gas-phase dissociation GeH2(AsH3)⁻ (rearranged) → GeH(AsH3)⁻ (rearranged) + H by ωB97M-V//ωB97X-D3(BJ) (remark: not checked against measurements) → reaction energy for dissociation at 0 K 0.94 eV
the gas-phase dissociation RuHF2⁻ → RuF2 + H⁻ by ωB97M-V//ωB97X-D3(BJ) (remark: not checked against measurements) → reaction energy for dissociation at 0 K 3.57 eV
gas-phase dissociation S(OH)(OiPr)⁺ → S(OH)⁺ + OiPr by ωB97M-V//ωB97X-D3(BJ) (remark: not checked against measurements) → reaction energy for dissociation at 0 K 4.15 eV
gas-phase elimination of atomic bromine from BFBr₂⁺ yielding BFBr⁺ by ωB97M-V//ωB97X-D3(BJ) (remark: not checked against measurements) → reaction energy for dissociation at 0 K 1.20 eV
the gas-phase dissociation SiH2(SH)⁻ → SiH(SH) + H⁻ by ωB97M-V//ωB97X-D3(BJ) (remark: not checked against measurements) → reaction energy for dissociation at 0 K 3.18 eV
anion fragmentation (MoCl(NH₂)⁻ → MoCl + NH₂⁻, gas phase) by ωB97M-V//ωB97X-D3(BJ) (remark: not checked against measurements; a ground state's spin is unsure) → reaction energy for dissociation at 0 K 3.82 eV
gas-phase dissociation CF3CH=CHCF3⁻ → CF3CHCHCF2 + F⁻, parent molecule: (E)-1,1,1,4,4,4-hexafluoro-2-butene by ωB97M-V//ωB97X-D3(BJ) (remark: not checked against measurements) → reaction energy for dissociation at 0 K 1.97 eV
reaction MoBr₂(CO)⁺(g) → MoBr₂⁺(g) + CO(g) by ωB97M-V//ωB97X-D3(BJ) (remark: not checked against measurements) → reaction energy for dissociation at 0 K 1.45 eV
gas-phase elimination of atomic chlorine from Si₂Cl₆⁺ yielding Si(SiCl₃)Cl₂⁺ by ωB97M-V//ωB97X-D3(BJ) (remark: not checked against measurements) → reaction energy for dissociation at 0 K 2.28 eV
the gas-phase dissociation nacnac⁻ → CH3NCCHC(CH3)NCH3 + CH3⁻, parent molecule: the neutral radical of the N,N'-dimethyl-2,4-pentanediiminato ligand by ωB97M-V//ωB97X-D3(BJ) (remark: not checked against measurements) → reaction energy for dissociation at 0 K 3.37 eV
gas-phase dissociation AsH(iPr)⁺ (rearranged) → As(iPr) + H⁺ by ωB97M-V//ωB97X-D3(BJ) (remark: not checked against measurements) → reaction energy for dissociation at 0 K 8.66 eV
HfI⁻ formation by gas-phase elimination of atomic I from HfI₂⁻ by ωB97M-V//ωB97X-D3(BJ) (remark: not checked against measurements; includes a large, rough spin-orbit shift) → reaction energy for dissociation at 0 K 4.39 eV
the gas-phase dissociation GeH2Br2⁺ → GeHBr2⁺ + H by ωB97M-V//ωB97X-D3(BJ) (remark: not checked against measurements) → reaction energy for dissociation at 0 K 1.17 eV
gas-phase dissociation SnMe3(OSiMe3)⁺ → SnMe2(OSiMe3) + CH3⁺ by ωB97M-V//ωB97X-D3(BJ) (remark: not checked against measurements) → reaction energy for dissociation at 0 K 4.08 eV
gas-phase dissociation Mo(MeCp)(CO)⁻ → Mo(MeCp)⁻ + CO by ωB97M-V//ωB97X-D3(BJ) (remark: not checked against measurements; a ground state's spin is unsure) → reaction energy for dissociation at 0 K 1.84 eV
the gas-phase dissociation GeH2F2⁺ → GeHF2 + H⁺ by ωB97M-V//ωB97X-D3(BJ) (remark: not checked against measurements) → reaction energy for dissociation at 0 K 4.79 eV
gas-phase dissociation IrMe⁻ → Ir⁻ + CH3 by ωB97M-V//ωB97X-D3(BJ) (remark: not checked against measurements) → reaction energy for dissociation at 0 K 2.43 eV
gas-phase dissociation GaF3(thf)⁻ (in loosely held pieces) → GaF2(thf)⁻ (as loosely held pieces) + F, thf: tetrahydrofuran by ωB97M-V//ωB97X-D3(BJ) (remark: not checked against measurements) → reaction energy for dissociation at 0 K 3.96 eV
gas-phase dissociation WCl5(NEtMe)⁻ → WCl4(NEtMe) + Cl⁻ by ωB97M-V//ωB97X-D3(BJ) (remark: not checked against measurements; far from the other functionals) → reaction energy for dissociation at 0 K 2.29 eV
gas-phase dissociation TiF2(NMe2)2⁻ → TiF2(NMe2)⁻ + NMe2 by ωB97M-V//ωB97X-D3(BJ) (remark: not checked against measurements; a ground state's spin is unsure) → reaction energy for dissociation at 0 K 3.42 eV
the gas-phase dissociation In(vinyl)⁺ → In + C2H3⁺ by ωB97M-V//ωB97X-D3(BJ) (remark: not checked against measurements) → reaction energy for dissociation at 0 K 3.52 eV
RhF₂⁻ + NH₂ dissociation channel of gas-phase RhF₂(NH₂)⁻ by ωB97M-V//ωB97X-D3(BJ) (remark: not checked against measurements) → reaction energy for dissociation at 0 K 2.00 eV
the gas-phase dissociation PH(NMe2)⁺ → P(NMe2)⁺ + H by ωB97M-V//ωB97X-D3(BJ) (remark: not checked against measurements) → reaction energy for dissociation at 0 K 3.34 eV
gas-phase dissociation InMeF2⁻ → InMeF⁻ + F by ωB97M-V//ωB97X-D3(BJ) (remark: not checked against measurements) → reaction energy for dissociation at 0 K 4.27 eV
gas-phase dissociation Hthd⁺ → thd⁺ (rearranged) + H, parent molecule: 2,2,6,6-tetramethyl-3,5-heptanedione (enol), thd: the neutral radical of the 2,2,6,6-tetramethyl-3,5-heptanedionato ligand by ωB97M-V//ωB97X-D3(BJ) (remark: not checked against measurements) → reaction energy for dissociation at 0 K 1.89 eV
gas-phase dissociation Ti(NMe2)(OH)3⁺ → Ti(OH)3⁺ + NMe2 by ωB97M-V//ωB97X-D3(BJ) (remark: not checked against measurements) → reaction energy for dissociation at 0 K 2.83 eV
gas-phase dissociation GaCpMe2⁺ → GaMe2⁺ + Cp by ωB97M-V//ωB97X-D3(BJ) (remark: not checked against measurements) → reaction energy for dissociation at 0 K 1.09 eV
gas-phase elimination of atomic iodine from SnHI₂⁺ yielding SnHI⁺ by ωB97M-V//ωB97X-D3(BJ) (remark: not checked against measurements) → reaction energy for dissociation at 0 K 2.36 eV
the gas-phase dissociation Sn(CH2Ph)Cl3⁻ → Sn(CH2Ph)Cl2 + Cl⁻ by ωB97M-V//ωB97X-D3(BJ) (remark: not checked against measurements) → reaction energy for dissociation at 0 K 2.01 eV
reaction GaBrI⁺(g) → GaI(g) + Br⁺(g) by ωB97M-V//ωB97X-D3(BJ) (remark: not checked against measurements) → reaction energy for dissociation at 0 K 5.65 eV
gas-phase elimination of atomic fluorine from ZrF(NH₂)⁺ yielding Zr(NH₂)⁺ by ωB97M-V//ωB97X-D3(BJ) (remark: not checked against measurements) → reaction energy for dissociation at 0 K 6.24 eV
gas-phase dissociation Ru(cod)(CO)3⁺ → Ru(CO)3 + cod⁺, cod: 1,5-cyclooctadiene by ωB97M-V//ωB97X-D3(BJ) (remark: not checked against measurements) → reaction energy for dissociation at 0 K 4.44 eV